Simulation summary

formula & space group & theory & depth of the opposite-spin VBM below the overall VBM [eV] & spin splitting between the conduction band edges [eV] \\
\hline
RbIn2CrF6 & Pnnm & r2SCAN+U & 0.15 & 0.54 \\
Cs2YbF5 & C2/m & r²SCAN & 0.94 & 4.46 \\